First-principles data

* BaZrAs$_2$O$_8$ (space group No. 12): DFT (PBEsol) calculated band gap 3.76 eV
* Cu$_2$ZnSnS$_4$ (space group No. 82): r2SCAN+rVV10+SOC calculated band gap 0.44 eV